Computed values

α-cristobalite SiO2(101) with single silanols (one OH per surface Si) at 4.9 per nm², reaction O-Co(C5H5)* + N2H4 → O-Co(NHNH2)* + CpH (co-reactant's ligand exchange; following O-H* + CoCp2 → O-Co(C5H5)* + CpH; the grafted Co is bonded to one O and one OH of the surface), in-plane supercell area 1.63 nm² by transition-state theory on rev-vdW-DF2//r2SCAN+rVV10 (remark: r2SCAN+rVV10 missed its lab check on barriers; a lower path may exist; a spin crossing wasn't calculated; its electronic state is in doubt; the products lie above the transition state; the reference surface isn't in its lowest form) => log10(rate/s⁻¹) per free site from the gas at 1 Torr, 400 °C 2.8